Compound & Space group & Case & Theory & Result \\
\hline
Pt2SSe3 & P3m1 & - & rev-vdW-DF2 & lattice constant a 3.734 Å; cell length c 9.887 Å; calculated density 9.166 g/cm^3; mean NN distance 2.501 Å \\
ordered W0.5Mo0.5Se2 & Pmma & -1% biaxial strain in the (100) plane & PBE+D3(BJ) & lattice constant a 12.79 Å; b-axis lattice constant 3.244 Å; cell length c 5.620 Å; calculated density 8.481 g/cm^3; mean NN distance 2.523 Å; shortest center-to-vertex distance in the W coordination polyhedron 2.522 Å \\
LiBiTi2O6 & R3 & +1% biaxial strain in the (0001) plane & r2SCAN & lattice constant a 5.437 Å; cell length c 13.62 Å; calculated density 5.823 g/cm^3; mean NN distance 1.932 Å; shortest center-to-vertex distance in the Bi coordination polyhedron 2.307 Å; longest Bi–X distance (X = first-shell neighbor) 2.434 Å \\
SnSi2Ge3 & I-4m2 & - & PBEsol & lattice constant a 4.039 Å; cell length c 17.25 Å; calculated density 4.636 g/cm^3; mean NN distance 2.451 Å \\
TaWMoS6 & - & two-dimensional structure & r2SCAN & lattice constant a 3.251 Å; b-axis lattice constant 16.88 Å; mean NN distance 2.414 Å; vertical height h between the lowest and highest atoms 3.108 Å; shortest center-to-vertex distance in the Ta coordination polyhedron 2.440 Å; longest Ta–X distance (X = first-shell neighbor) 2.478 Å \\
VSi5C6 & P-4m2 & +1.5% uniaxial strain along [001] & PBEsol & lattice constant a 3.083 Å; cell length c 13.42 Å; calculated density 3.429 g/cm^3; mean NN distance 1.897 Å; shortest center-to-vertex distance in the C coordination polyhedron 1.890 Å; longest C–X distance (X = first-shell neighbor) 1.944 Å \\
Si5C3Ge2 & I-4m2 & +2.4% uniaxial strain along [001] & PBEsol & lattice constant a 3.279 Å; cell length c 25.76 Å; calculated density 3.857 g/cm^3; mean NN distance 2.015 Å; shortest center-to-vertex distance in the C coordination polyhedron 1.925 Å; longest C–X distance (X = first-shell neighbor) 1.949 Å \\
In2NSb & Cm & - & PBEsol & lattice constant a 13.20 Å; b-axis lattice constant 3.938 Å; cell length c 7.240 Å; calculated density 6.550 g/cm^3; mean NN distance 2.329 Å; conventional-cell β 99.95 degrees \\